Computed values

| formula | symmetry | system | theory | result |
|---|---|---|---|---|
| Fe7Si | Pm-3 | (201) surface | r²SCAN | work function Φ 4.15 eV |
| tetragonal Al₅MnCrNb | I4mm | - | r²SCAN | shear modulus G 100 GPa; Young's modulus E 240 GPa |
| chalcopyrite magnesium silicon arsenide | I-42d | - | r²SCAN | bulk modulus B0 66 GPa |
| kagome-staircase manganese orthovanadate | - | - | r2SCAN+U | shear modulus G 50 GPa; Young's modulus E 132 GPa |
| rhombohedral Y₃O₃TeCl | R3m | - | DD-RSH-CAM with spin-orbit coupling | calculated minimum direct energy gap less the fundamental gap with the dielectric-dependent range-separated hybrid DD-RSH-CAM 0.00 eV |
| hexagonal Co₁₀Ge₃Si₃ | P-62m | - | r²SCAN | magnetic moment per atom 0.66 μB per atom |
| cubic PdMn₂₂B₆ | Fm-3m | - | r²SCAN | bulk modulus B0 105 GPa |
| cubic Mn₂VTi | Fm-3m | - | r²SCAN | bulk modulus B0 75 GPa |
| tetragonal AgPtPd₂Ni₂ | P4/mmm | (103) surface plane | r²SCAN | surface formation energy 1.45 J m⁻² |
| monoclinic CuCsF₄ | C2/c | - | r2SCAN+U | density 4.48 g/cm^3 |
| rhombohedral Mo₃N₂ | R-3m | - | r²SCAN | density 9.36 g/cm^3; signed distance to the hull of all other phases (positive above) 15 meV atom⁻¹; E_coh per atom 5.71 eV atom⁻¹; N(EF) 0.51 per eV per atom |
| hexagonal Co₂Fe₃Sc | P6/mmm | - | r²SCAN | magnetic moment per atom 1.78 μB per atom |
| hexagonal BaSO₄ (barium sulfate) | P6₂22 | (11-20) surface plane | r²SCAN | surface formation energy 0.35 J m⁻² |
| rhombohedral Be₅CN₂ | R-3m | - | r²SCAN | bulk modulus B0 187 GPa |
| Tl4Ca3O9 | Cm | - | r²SCAN | average volume per atom 14.0 Å^3/atom |
| orthorhombic AlHfBa | Pmmn | - | GGA-PBEsol | density 6.00 g/cm^3; N(EF) 0.93 per eV per atom |
| trigonal Al₂Mn₆NbTi₃ | P3m1 | - | r²SCAN | E_form -0.21 eV atom⁻¹ |
| tetragonal AlMn₄Ti₃H | I-4m2 | - | r²SCAN | magnetic moment per atom 0.00 μB per atom |
| Cu5InSe4 | P1 | - | r2SCAN+rVV10 | density 6.32 g/cm^3; signed distance to the hull of all other phases (positive above) 74 meV atom⁻¹; E_coh per atom 3.64 eV atom⁻¹; N(EF) 0.02 per eV per atom |
| monoclinic PtCu₄O₅ | C2/m | - | r2SCAN+U+rVV10 | density 7.66 g/cm^3; signed distance to the hull of all other phases (positive above) 104 meV atom⁻¹; N(EF) 0.22 per eV per atom |
| hexagonal Fe₄GeO₈ | P6₃mc | - | r²SCAN | bulk modulus B0 161 GPa |
| tetragonal In₂CdGeAs₄ | I-42m | (103) surface plane | r2SCAN+rVV10 | surface formation energy 0.76 J m⁻² |
| rhombohedral Li₂Y₂Ge₂Mo₉O₂₄ | R3m | - | r²SCAN | calculated bandgap energy 0.88 eV |
| tetragonal Bi₃O₂SeSCl | I4mm | - | r²SCAN | calculated bandgap energy 0.31 eV |